PBEsol gives a neutral hydrogen vacancy (V_H) in kieserite-type H2NiSeO5 (36-atom supercell, elemental reference states) an E_f of 2.05 eV.